Compound  Symmetry  Case  Theory  Remark  Result
Al5B2N7  R3m  carbon substitutional on nitrogen (CN) (site 5 of 7), x_C = 3.57%  MGGAC  -  net spin moment of the cell 1.01 μB; largest spin moment on one atom 0.294 μB
Br6SnZr  R-3  selenium substitutional on bromine (SeBr), 1/24 substitution  DFT (PBEsol)  doubtful: the moment doesn't fit the electron count, so bands are partly filled on this k-mesh  net spin moment of the cell 0.737 μB; largest spin moment on one atom 0.162 μB
AlB2InN4  Pmm2  neutral boron vacancy defect (VB), 32-atom supercell  r2SCAN meta-GGA  -  net spin moment of the cell 2.999 μB
2H-stannic sulfide  P-3m1  chromium substitutional on tin (CrSn), 1/9 substitution  rVV10  doubtful: the moment doesn't fit the electron count, so bands are partly filled on this k-mesh  net spin moment of the cell 2.28 μB; largest spin moment on one atom 2.574 μB
zinc-blende HgSe  F-43m  Sn substituting for Se, 25% Sn  r²SCAN+D3(BJ)  doubtful: the moment doesn't fit the electron count, so bands are partly filled on this k-mesh  net spin moment of the cell 1.295 μB; largest spin moment on one atom 0.248 μB
Mo2VReTe8  Imm2  neutral Mo interstitial, 24-atom cell  MS1  doubtful: the moment doesn't fit the electron count, so bands are partly filled on this k-mesh  net spin moment of the cell 1.003 μB; largest spin moment on one atom 1.436 μB
MgV2Pd9  P4/mmm  neutral Pd-on-V antisite, 48-atom cell  DFT (PBEsol)  doubtful  net spin moment of the cell 0.000 μB
La2MoO6  I4_1/acd  cobalt substitutional on molybdenum (CoMo), 1/4 substitution  DFT (PBEsol)  -  net spin moment of the cell 3 μB; largest spin moment on one atom 1.530 μB
Ag4CdGe2S7  Cc  arsenic substitutional on sulfur (AsS) (site 2 of 7), 1/14 substitution  r2SCAN meta-GGA  -  net spin moment of the cell 1 μB; largest spin moment on one atom 0.265 μB
M'-type gadolinium orthotantalate  -  titanium substitutional on tantalum (TiTa), 1/4 substitution  vdW-DF2  -  net spin moment of the cell 27 μB; largest spin moment on one atom 6.739 μB
BaN2Ti  P4/nmm  aluminum substitutional on titanium (AlTi), 1/8 substitution  HSE06 hybrid DFT  doubtful  net spin moment of the cell 0.000 μB; largest spin moment on one atom 0.000 μB
CrN  I4/mmm  Ti substituting for Cr, 1 in 16  r2SCAN meta-GGA  doubtful: the moment doesn't fit the electron count, so bands are partly filled on this k-mesh  net spin moment of the cell 3.194 μB; largest spin moment on one atom 2.503 μB
AuO3Sc  Cmmm  neutral gold vacancy defect (VAu) (site 2 of 2), 30-atom supercell  r2SCAN meta-GGA  -  net spin moment of the cell 1 μB; largest spin moment on one atom 0.515 μB
AlCu2GaTe4  I-42m  manganese substitutional on copper (MnCu), 1/8 substitution  DFT-LDA  doubtful: the moment doesn't fit the electron count, so bands are partly filled on this k-mesh  net spin moment of the cell 4.75 μB; largest spin moment on one atom 4.392 μB
Ga2SSe2  Imm2  neutral gallium vacancy defect (VGa), 45-atom supercell  r²SCAN+D3(BJ)-ATM  -  net spin moment of the cell 1 μB; largest spin moment on one atom 0.368 μB
γ-InSe  R3m  W substituting for In (site 2 of 2), 1 in 14  rVV10  doubtful: the moment doesn't fit the electron count, so bands are partly filled on this k-mesh  net spin moment of the cell 1.997 μB; largest spin moment on one atom 1.040 μB
1T-VSe2  P-3m1  La substituting for V, 1 in 9  HSEsol  -  net spin moment of the cell 8.345 μB; largest spin moment on one atom 1.709 μB
AlCsTe2  I4/mcm  germanium substitutional on aluminum (GeAl), 1/8 substitution  TASK  -  net spin moment of the cell 0.982 μB; largest spin moment on one atom 0.150 μB
AsCa2Cs2P  P4mm  silver substitutional on calcium (AgCa), 1/8 substitution  r2SCAN meta-GGA  -  net spin moment of the cell 1 μB; largest spin moment on one atom 0.132 μB
Al3Ga4P7  I-4m2  silicon substitutional on phosphorus (SiP) (site 3 of 4), x_Si = 14.3%  N12  doubtful  net spin moment of the cell 0.201 μB; largest spin moment on one atom 0.049 μB
Li2Na2P2Sr  R-3m  nickel substitutional on lithium (NiLi), 1/14 substitution  BLYP  -  net spin moment of the cell 1 μB; largest spin moment on one atom 0.581 μB
Bi2MnS4  P-1  antimony substitutional on manganese (SbMn) (site 2 of 2), 1/4 substitution  Hartree-Fock  not the ground state; doubtful: the moment doesn't fit the electron count, so bands are partly filled on this k-mesh  net spin moment of the cell 15 μB; largest spin moment on one atom 4.725 μB
Al7P2As3Sb2  R3m  neutral Al interstitial, 56-atom cell  HSE06 hybrid DFT  doubtful  net spin moment of the cell 0.239 μB; largest spin moment on one atom 0.003 μB
antifluorite dimagnesium germanide  -  chromium substitutional on magnesium (CrMg), 1/32 substitution  r²SCAN+rVV10  -  net spin moment of the cell 4 μB; largest spin moment on one atom 3.916 μB
wolframite-type magnesium molybdate  P2/c  silicon substitutional on magnesium (SiMg), x_Si = 25%  DFT-LDA  doubtful: a missing or small moment may come from starting with too little spin, or none  net spin moment of the cell 0.001 μB; largest spin moment on one atom 0.000 μB
MgCd2ZnTe4  Pmm2  neutral Mg vacancy, 32-atom cell  DFT (PBEsol)  doubtful: the moment doesn't fit the electron count, so bands are partly filled on this k-mesh  net spin moment of the cell 0.526 μB; largest spin moment on one atom 0.051 μB
ZnAl2Te4  I-4  Pb substituting for Al (site 2 of 2), 1 in 10  DFT (PBEsol)  -  net spin moment of the cell 0.995 μB; largest spin moment on one atom 0.096 μB
Al3B5N5P3  Cm  neutral native boron interstitial (B_i), 32-atom supercell  DD-PBE0  doubtful  net spin moment of the cell 0.500 μB; largest spin moment on one atom 0.189 μB
Ga3InSe2Te2  R3m  neutral indium vacancy defect (VIn), 32-atom supercell  rVV10  doubtful: the moment doesn't fit the electron count, so bands are partly filled on this k-mesh  net spin moment of the cell 0.627 μB; largest spin moment on one atom 0.129 μB
La2LuO6Sc  P-6m2  chlorine substitutional on oxygen (ClO) (next to 3 Lu), 1/24 substitution  DD-r²SCANH  -  net spin moment of the cell 1 μB; largest spin moment on one atom 0.057 μB
AgAlS2 (silver aluminum disulfide)  P3m1  cobalt substitutional on silver (CoAg), x_Co = 25%  DFT-LDA  -  net spin moment of the cell 2 μB; largest spin moment on one atom 1.572 μB
stannite Cu2HgSiTe4  I-42m  Mo substituting for Si, 1 in 5  DFT (PBEsol)  -  net spin moment of the cell 1.973 μB; largest spin moment on one atom 1.264 μB